Computed values

HfSi (Fm-3m) was studied in DFT (PBEsol), where its longitudinal acoustic velocity (polycrystalline average) equals 4.540 km/s, its transverse sound velocity vt of the polycrystalline aggregate equals 2.254 km/s and its ΘD (elastic) equals 284.1 K.
CaIn2O4 (Fd-3m) was studied in SevenNet-0 (machine-learned potential), where its longitudinal acoustic velocity (polycrystalline average) equals 5.637 km/s, its transverse sound velocity vt of the polycrystalline aggregate equals 2.650 km/s and its ΘD (elastic) equals 361.8 K.
Within PET-OMAD-S (machine-learned potential), InYAuAg (F-43m) is found to have a longitudinal acoustic velocity (polycrystalline average) of 3.465 km/s, a transverse sound velocity vt of the polycrystalline aggregate of 1.555 km/s and a ΘD (elastic) of 191.4 K.
Ba2RhNbO6 (Fm-3m) was studied in PET-OMAD-S (machine-learned potential), where its longitudinal acoustic velocity (polycrystalline average) equals 6.397 km/s, its transverse sound velocity vt of the polycrystalline aggregate equals 3.579 km/s and its ΘD (elastic) equals 504.1 K.
Within DFT (PBEsol), BaCd2C3N6 (C2/m) is found to have a longitudinal acoustic velocity (polycrystalline average) of 4.812 km/s, a transverse sound velocity vt of the polycrystalline aggregate of 2.106 km/s and a ΘD (elastic) of 288.2 K.
Nb4Co3Ir (I4/mmm) was studied in DFT (PBEsol), where its longitudinal acoustic velocity (polycrystalline average) equals 5.549 km/s, its transverse sound velocity vt of the polycrystalline aggregate equals 2.573 km/s and its ΘD (elastic) equals 356.4 K.
Within DFT (r2SCAN), BaSr2Si6 (R-3) is found to have a longitudinal acoustic velocity (polycrystalline average) of 5.488 km/s, a transverse sound velocity vt of the polycrystalline aggregate of 3.252 km/s and a ΘD (elastic) of 370.6 K.
Within MACE-MPA-0 (machine-learned potential), TiAg3Te4 (P-43m) is found to have a longitudinal acoustic velocity (polycrystalline average) of 1.857 km/s, a transverse sound velocity vt of the polycrystalline aggregate of 1.066 km/s and a ΘD (elastic) of 107.8 K.
Within MACE-MPA-0 (machine-learned potential), GaIn2B2As5 (Cm) is found to have a longitudinal acoustic velocity (polycrystalline average) of 4.366 km/s, a transverse sound velocity vt of the polycrystalline aggregate of 2.260 km/s and a ΘD (elastic) of 271.1 K.
SrAuGa2Sn (Imm2) was studied in DFT (PBEsol), where its longitudinal acoustic velocity (polycrystalline average) equals 3.407 km/s, its transverse sound velocity vt of the polycrystalline aggregate equals 1.651 km/s and its ΘD (elastic) equals 195.2 K.
CuAg3 (Pm-3m) was studied in PET-OMAD-S (machine-learned potential), where its longitudinal acoustic velocity (polycrystalline average) equals 4.106 km/s, its transverse sound velocity vt of the polycrystalline aggregate equals 1.948 km/s and its ΘD (elastic) equals 262.5 K.
BaLa3Pd (Pm-3m) was studied in PET-OMat-S (machine-learned potential), where its longitudinal acoustic velocity (polycrystalline average) equals 2.924 km/s, its transverse sound velocity vt of the polycrystalline aggregate equals 1.415 km/s and its ΘD (elastic) equals 137.3 K.
TiZrGe (Ima2) was studied in DFT (PBEsol), where its longitudinal acoustic velocity (polycrystalline average) equals 6.151 km/s, its transverse sound velocity vt of the polycrystalline aggregate equals 3.667 km/s and its ΘD (elastic) equals 463.8 K.
Within DFT (PBEsol), InSi3C3N (Pm) is found to have a longitudinal acoustic velocity (polycrystalline average) of 9.146 km/s, a transverse sound velocity vt of the polycrystalline aggregate of 5.471 km/s and a ΘD (elastic) of 802.9 K.
LaNi4Ga (Cmmm) was studied in DFT (PBEsol), where its longitudinal acoustic velocity (polycrystalline average) equals 5.132 km/s, its transverse sound velocity vt of the polycrystalline aggregate equals 2.680 km/s and its ΘD (elastic) equals 368.0 K.
ordered Mg0.4Zn0.2Cd0.4S (Imm2) was studied in DFT (PBEsol), where its longitudinal acoustic velocity (polycrystalline average) equals 4.942 km/s, its transverse sound velocity vt of the polycrystalline aggregate equals 2.346 km/s and its ΘD (elastic) equals 277.8 K.
Within DFT (PBEsol), MgSiAsP (I212121) is found to have a longitudinal acoustic velocity (polycrystalline average) of 6.002 km/s, a transverse sound velocity vt of the polycrystalline aggregate of 3.133 km/s and a ΘD (elastic) of 372.6 K.
Ba2CaB2Se4S2 (P-1) was studied in DFT (PBEsol), where its longitudinal acoustic velocity (polycrystalline average) equals 3.729 km/s, its transverse sound velocity vt of the polycrystalline aggregate equals 1.886 km/s and its ΘD (elastic) equals 214.3 K.
Within DFT (r2SCAN), Zr2AlB6 (R-3m) is found to have a longitudinal acoustic velocity (polycrystalline average) of 9.657 km/s, a transverse sound velocity vt of the polycrystalline aggregate of 6.109 km/s and a ΘD (elastic) of 934.9 K.
Ta3Ga (Pm-3n) was studied in MACE-MPA-0 (machine-learned potential), where its longitudinal acoustic velocity (polycrystalline average) equals 3.597 km/s, its transverse sound velocity vt of the polycrystalline aggregate equals 2.076 km/s and its ΘD (elastic) equals 268.4 K.
Within PET-OMAD-S (machine-learned potential), cubic BaNbO3 (at 15 GPa) is found to have a longitudinal acoustic velocity (polycrystalline average) of 7.305 km/s, a transverse sound velocity vt of the polycrystalline aggregate of 3.856 km/s and a ΘD (elastic) of 551.0 K.
Within hybrid DFT (HSE06), La2Cu2Al5Ga (Amm2) is found to have a longitudinal acoustic velocity (polycrystalline average) of 5.637 km/s, a transverse sound velocity vt of the polycrystalline aggregate of 3.408 km/s and a ΘD (elastic) of 416.2 K.
VMoP2 (Pmm2) (1 + 1 superlattice) was studied in DFT (PBEsol), where its longitudinal acoustic velocity (polycrystalline average) equals 7.845 km/s, its transverse sound velocity vt of the polycrystalline aggregate equals 4.617 km/s and its ΘD (elastic) equals 639.4 K.
Within DFT (PBEsol), FeRuCuAl3 (I4/mmm) is found to have a longitudinal acoustic velocity (polycrystalline average) of 6.761 km/s, a transverse sound velocity vt of the polycrystalline aggregate of 3.815 km/s and a ΘD (elastic) of 543.7 K.
Within DFT (PBEsol), VSeTe (C2/m) is found to have a longitudinal acoustic velocity (polycrystalline average) of 2.892 km/s, a transverse sound velocity vt of the polycrystalline aggregate of 1.693 km/s and a ΘD (elastic) of 198.8 K.
InAlGa2As2Sb2 (Pm) was studied in PET-OMAD-S (machine-learned potential), where its longitudinal acoustic velocity (polycrystalline average) equals 4.159 km/s, its transverse sound velocity vt of the polycrystalline aggregate equals 2.284 km/s and its ΘD (elastic) equals 252.7 K.
ordered Sn0.25Ge0.375Si0.375 (Cm) was studied in GFN1-xTB (tight binding), where its longitudinal acoustic velocity (polycrystalline average) equals 5.066 km/s, its transverse sound velocity vt of the polycrystalline aggregate equals 2.609 km/s and its ΘD (elastic) equals 297.1 K.
Cd2HgZnSeS3 (Pmm2) was studied in DFT (PBEsol), where its longitudinal acoustic velocity (polycrystalline average) equals 3.923 km/s, its transverse sound velocity vt of the polycrystalline aggregate equals 1.846 km/s and its ΘD (elastic) equals 213.9 K.
Sc3IrRuTl (I4/mmm) was studied in DFT (PBEsol), where its longitudinal acoustic velocity (polycrystalline average) equals 4.554 km/s, its transverse sound velocity vt of the polycrystalline aggregate equals 2.527 km/s and its ΘD (elastic) equals 319.0 K.
Within DFT (PBEsol), HfScPdAu3 (Imm2) is found to have a longitudinal acoustic velocity (polycrystalline average) of 4.069 km/s, a transverse sound velocity vt of the polycrystalline aggregate of 2.033 km/s and a ΘD (elastic) of 261.6 K.
Ag4CuAu3Sb4 (I-42m) was studied in DFT (PBEsol), where its longitudinal acoustic velocity (polycrystalline average) equals 3.265 km/s, its transverse sound velocity vt of the polycrystalline aggregate equals 1.226 km/s and its ΘD (elastic) equals 152.5 K.
NiPt2Te6 (R-3) was studied in DFT (PBEsol), where its longitudinal acoustic velocity (polycrystalline average) equals 3.434 km/s, its transverse sound velocity vt of the polycrystalline aggregate equals 1.921 km/s and its ΘD (elastic) equals 222.4 K.